Simulation summary

LDA run on Mg3Nb6O11 in P-3m1, Ge substituting for Mg (6-fold site), 1 in 6 (remark: doubtful: it includes the strain energy of another functional's geometry) finished: substitution energy E_sub = 4.55 eV
PBEsol run on Ti₂NbCo₆Al₃ in Pmm2, point defect Mg_Ti (next to 4 Al and 8 Co), 1 of 8 replaced finished: substitution energy E_sub = 0.85 eV
PBEsol run on Ta₄GaTe₄Se₄ in F-43m, point defect Pb_Ga, 1 of 4 replaced finished: substitution energy E_sub = 1.86 eV
r²SCAN+D3(BJ)-ATM run on orthorhombic BeSiN₂ in Pna2₁, point defect Ti_Si, 1 of 8 replaced (remark: doubtful: it includes the strain energy of another functional's geometry) finished: substitution energy E_sub = 0.61 eV
r2SCAN run on Sc₄GeTe₃ in Cmmm, point defect As_Ge, 1 of 4 replaced finished: substitution energy E_sub = -1.04 eV
HSE06 run on γ-Mg₂GeO₄, point defect Sn_Ge, 1 of 8 replaced (remark: doubtful: it includes the strain energy of another functional's geometry) finished: substitution energy E_sub = 0.89 eV
PBEsol run on ZrO₂ in P4₂/nmc, point defect Re_Zr, 1 of 16 replaced finished: substitution energy E_sub = 8.27 eV
MS1 run on monoclinic GaTe in C2/m, point defect Sn_Te (site 3 of 3), 1 of 18 replaced (remark: doubtful: it includes the strain energy of another functional's geometry) finished: substitution energy E_sub = 2.39 eV
PBEsol run on La₇Ni₁₆ in Fmm2, point defect Co_Ni (6-fold site), 1 of 32 replaced finished: substitution energy E_sub = 0.53 eV
PET-MAD-S 1.6 (machine-learned potential) run on La4Ni3Bi8 in P-4m2, Sn substituting for Bi (site 2 of 4), 1 in 16 finished: substitution energy E_sub = 0.31 eV
BEEF-vdW run on LaCuIn in P31m, point defect Sn_In, 1 of 9 replaced (remark: doubtful: it includes the strain energy of another functional's geometry) finished: substitution energy E_sub = -0.34 eV
r²SCAN+D3(BJ)-ATM run on In₂Al₄P₃As₃ in P3m1, point defect Ga_In (next to 3 As and 1 P), 1 of 8 replaced finished: substitution energy E_sub = -0.40 eV
HSE06 run on face-centered cubic Rh, point defect Pb_Rh, 1 of 27 replaced finished: substitution energy E_sub = 0.59 eV
TM run on TaNi in P6₃/mmc, point defect Pd_Ni, 1 of 18 replaced (remark: doubtful: it includes the strain energy of another functional's geometry) finished: substitution energy E_sub = 0.25 eV
r2SCAN run on Ba5Au2Ga in Fmmm, Li substituting for Au, 1 in 8 (remark: doubtful: it includes the strain energy of another functional's geometry) finished: substitution energy E_sub = 1.87 eV
r2SCAN run on BaCaPt2Ga2 in P-3m1, Mg substituting for Ca, 1 in 4 finished: substitution energy E_sub = 0.64 eV
HSE06 run on Cu3Sn2Bi in P63/mmc, In substituting for Sn, 1 in 12 finished: substitution energy E_sub = -0.05 eV
AM05 run on BaZrO3 in I4/mcm, Ti substituting for Ba, 1 in 6 (remark: doubtful: it includes the strain energy of another functional's geometry) finished: substitution energy E_sub = 4.06 eV
SCAN+rVV10 run on In₃AsSb₂ in P-4m2, point defect Mg_In (site 3 of 4), 1 of 12 replaced (remark: doubtful: it includes the strain energy of another functional's geometry) finished: substitution energy E_sub = -0.06 eV
PBEsol run on PdAuSn₄ in P4/mmm, point defect Sb_Sn, 1 of 16 replaced finished: substitution energy E_sub = 0.30 eV
r²SCAN+SOC run on Zr₆RuBi₂ in P31m, point defect Ta_Zr (13-fold site), 1 of 18 replaced (remark: doubtful: it includes the strain energy of another functional's geometry) finished: substitution energy E_sub = 1.52 eV
MACE-MPA-0 (machine-learned potential) run on zincblende AlAs, point defect Cu_Al, 1 of 16 replaced finished: substitution energy E_sub = 1.85 eV
MACE-MPA-0 (machine-learned potential) run on ScBiS₃ in P2₁/m, point defect Sb_S (next to 3 Bi), 1 of 24 replaced finished: substitution energy E_sub = 1.21 eV
HSE06 run on Nb₂Tl₅S₄Cl₉ in Immm, point defect Cd_Tl (6-fold site), 1 of 10 replaced (remark: doubtful: it includes the strain energy of another functional's geometry) finished: substitution energy E_sub = 1.54 eV
PBEsol run on Ca₃MgPd₈ in R3m, point defect Ti_Ca (next to 3 Ca, 1 Mg and 12 Pd), 1 of 12 replaced finished: substitution energy E_sub = 1.56 eV
HSE06 run on Bi2Pd in Fm-3m, Sb substituting for Bi, 1 in 16 finished: substitution energy E_sub = 0.00 eV
HSE06 run on TaSi₂ in P3₂12, point defect Mn_Ta, 1 of 9 replaced finished: substitution energy E_sub = 3.31 eV
BLYP+D3(BJ) run on Ga₇P₂As₂Sb₃ in P1, point defect Cd_Ga (next to 4 Sb), 1 of 14 replaced (remark: doubtful: it includes the strain energy of another functional's geometry) finished: substitution energy E_sub = 0.91 eV
PET-OMat-S (machine-learned potential) run on γ-MoC in P-6m2, point defect Pt_Mo, 1 of 18 replaced finished: substitution energy E_sub = 3.00 eV
PBEsol run on monoclinic Ga₂Se₃, point defect Cr_Ga (site 2 of 2), 1 of 12 replaced finished: substitution energy E_sub = 1.57 eV
LDA run on MgAl₂Se₄ in I-42m, point defect P_Se, 1 of 20 replaced (remark: doubtful: it includes the strain energy of another functional's geometry) finished: substitution energy E_sub = 2.06 eV
PBEsol run on CrVO4-type TlPO₄, point defect Sn_Tl, 1 of 6 replaced finished: substitution energy E_sub = -2.14 eV